{"formula": "clean W(110)", "case": "C atom (in C5MoO5; bonded to O and Mo, and to 3 W of the surface; one of 2 alike) of reacted Mo(CO)6 (split into C5MoO5 (on W) and CO (on W)), coverage = 0.88/nm2", "xc": "RPBE ΔSCF on r2SCAN+rVV10 geometries", "remark": "its lab check passed, but had no case like this; other products may be lower", "E_B(C 1s) (E_F = 0, calibrated to one experimental line) [eV]": 284.44}
{"formula": "hydroxylated m-HfO2(-111) with terminal and bridging OH coverages of 2.3 and 2.3 nm⁻²", "case": "C atom (bonded to 2 H and 2 C; one of 2 alike) of intact adsorbed BuSH, coverage = 0.76/nm2", "xc": "PBEsol ΔSCF on r2SCAN+rVV10 geometries", "remark": "its lab check passed, but had no case like this", "E_B(C 1s) (adsorbate-free surface E_vac = 0, calibrated to one experimental line) [eV]": 289.88}
{"formula": "clean Cu(111)", "case": "C atom (in CH3S; bonded to 3 H and S; one of 2 alike) of reacted Me2S2 (split into 2 × CH3S (on Cu)), coverage = 1.14/nm2", "xc": "RPBE ΔSCF on r2SCAN+rVV10 geometries", "remark": "its lab check passed, but had no case like this; other products may be lower", "E_B(C 1s) (E_F = 0, calibrated to one experimental line) [eV]": 284.50}
{"formula": "bare NiAl (110) substrate", "case": "C atom (bonded to O and W; one of 4 alike) of intact adsorbed W(CO)6, coverage = 1.08/nm2", "xc": "r2SCAN ΔSCF on r2SCAN+rVV10 geometries", "remark": "its lab check passed, but had no case like this; at best metastable, as a reacted form is lower", "E_B(C 1s) (E_F = 0, calibrated to one experimental line) [eV]": 286.20}
{"formula": "α-cristobalite SiO2(101) with 4.9 Q³ silanols/nm²", "case": "C atom (in C7H12NOZr; bonded to H, 2 C and Zr; one of 5 alike) of the adsorbed product of the step O-Zr(C5H5)(NMe2)2* + H2O → O-Zr(C5H5)(NMe2)(OH)* + HNMe2 (earlier: ZrCp(NMe2)3 binds at O-H and loses NMe2 as HNMe2), coverage = 0.61/nm2", "xc": "r2SCAN ΔSCF on r2SCAN+rVV10 geometries", "remark": "its lab check passed, but had no case like this; the product may have lower forms", "E_B(C 1s) (adsorbate-free surface E_vac = 0, calibrated to one experimental line) [eV]": 290.21}
{"formula": "bare TiN (100) substrate", "case": "C atom (bonded to 3 H and Si; one of 3 alike) of intact adsorbed trimethyl(pyrrolidino)silane, coverage = 0.86/nm2", "xc": "RPBE ΔSCF on r2SCAN+rVV10 geometries", "remark": "its lab check passed, but had no case like this; the hole is probably overscreened in this small cell", "E_B(C 1s) (E_F = 0, calibrated to one experimental line) [eV]": 285.56}
{"formula": "gaseous tris(acetylacetonato)aluminium (Al(acac)3)", "case": "C atom (bonded to H and 2 C; one of 3 alike), gas phase, single molecule", "xc": "HSE06 ΔSCF on r2SCAN+rVV10 geometries", "remark": "its lab check passed, but lacked some of these elements", "C 1s CEBE (vs. vacuum, calibrated to one measured line) [eV]": 289.32, "ΔBE(C 1s) vs. gas-phase CH4 (reference C bonded to 4 H) [eV]": -1.52}
{"formula": "clean Mo(110)", "case": "C atom (bonded to 2 H, N and C; one of 3 alike) of intact adsorbed NEt3, coverage = 0.89/nm2", "xc": "RPBE ΔSCF on r2SCAN+rVV10 geometries", "remark": "its lab check passed, but had no case like this", "E_B(C 1s) (E_F = 0, calibrated to one experimental line) [eV]": 285.78}
{"formula": "bare RuAl (110) substrate", "case": "C atom (bonded to 3 C, and to Ru of the surface) of intact adsorbed Ru(EtCp)2, coverage = 1.00/nm2", "xc": "r2SCAN ΔSCF on r2SCAN+rVV10 geometries", "remark": "its lab check passed, but had no case like this; partly dissociated, with a bond stretched by over 18%; at best metastable, as a reacted form is lower", "E_B(C 1s) (E_F = 0, calibrated to one experimental line) [eV]": 284.34}
{"formula": "gaseous 1,3-cyclohexadiene (chd)", "case": "C atom (bonded to 2 H and 2 C; one of 2 alike), gas phase, single molecule", "xc": "RPBE ΔSCF on r2SCAN+rVV10 geometries", "C 1s CEBE (vs. vacuum, calibrated to one measured line) [eV]": 290.65, "ΔBE(C 1s) vs. gas-phase CH4 (reference C bonded to 4 H) [eV]": -0.19}
{"formula": "hydroxylated monoclinic ZrO2(-111), with 4.5 bridging OH per nm²", "case": "C atom (in C4H12NSi; bonded to 3 H and C; one of 2 alike) of the adsorbed product of the step O-H* + SiH2(NEt2)2 → O-SiH2(NEt2)* + HNEt2, coverage 0.75 per nm²", "xc": "PBEsol ΔSCF on r2SCAN+rVV10 geometries", "remark": "its lab check passed, but had no case like this; the product may have lower forms", "E_B(C 1s) (adsorbate-free surface E_vac = 0, calibrated to one experimental line) [eV]": 289.59}
{"formula": "Ir(111), with a quarter layer of O in fcc hollows (2×2)", "case": "C atom (bonded to 3 H and Al; one of 2 alike) of intact adsorbed AlMe2Cl, coverage 0.98 per nm²", "xc": "PBEsol ΔSCF on r2SCAN+rVV10 geometries", "remark": "its lab check passed, but had no case like this; at best metastable, as a reacted form is lower", "E_B(C 1s) (E_F = 0, calibrated to one experimental line) [eV]": 282.56}